Computed values

Q: What does GGA-PBEsol give for Cu on the Co site (Cu_Co) (site 3 of 3) in tetragonal NiPd2Pt2Co3 [P-4m2, no. 115] (1/12 substitution)?
A: The substitutional energy is -0.16 eV.

Task: estimate the PET-MAD-S 1.6+D3(BJ) (machine-learned potential) result for Sb on the Zn site (Sb_Zn) in orthorhombic ZnCdGeO4 [Imma, no. 74] (1/4 substitution) (remark: doubtful: it relaxed to a cell whose proportions differ from the given one's by over 8%).
Answer: substitutional energy 2.50 eV